Computed values

- MgCdPb2O4 in Pm, monoclinic: PBEsol calculated min. direct gap 2.037 eV
- YGaAlN3 in Cm, monoclinic, -1.5% uniaxial strain along [001]: HSE06@PBE calculated min. direct gap 3.657 eV